Computed values

Gd4O12Zr3 (P-1), at 600 kelvin
functional: r²SCAN
lattice thermal conductivity: 3.2 W/(m K)
isotopically pure lattice thermal conductivity: 3.2 W/(m K)
lattice thermal conductivity in 100 nm grains: 2.5 W/(m K)
lattice thermal diffusivity: 1.1 mm²/s
isochoric heat capacity: 2.84 MJ/(m³ K)
heat capacity weighted anharmonic linewidth percent of frequency: 4.7